[rev-vdW-DF2] COOH on the (111) face of rhodium precovered by N,N′-dimethylacetamidinate at 2.5 per nm², 1.57 nm² cell, Me-amd: N,N'-dimethylacetamidinate (remark: this method missed its lab check on clean surfaces; the clean surface's cell may differ in width): weakening of adsorption relative to the clean surface (positive if weaker) = -0.28 eV
[HSE06 on r2SCAN geometries] amorphous Ga-Zn oxide (Ga:Zn = 1:5), Ga atom (neighbours O at 1.83, 1.84, 1.89 and 1.90 Å; nearest metal Zn at 2.78 Å; 2.92 Å from the defect) at an O vacancy (charge +2; the missing O was bonded to 1 Ga and 2 Zn; nearest metals Zn at 1.8 Å, Zn at 1.8 Å, Ga at 2.9 Å, Zn at 3.1 Å and Zn at 3.5 Å) (remark: such values missed their lab check; a learned potential made the glass): ⁷¹Ga C_Q = 24.6 MHz, asymmetry parameter η of the electric field gradient tensor = 0.66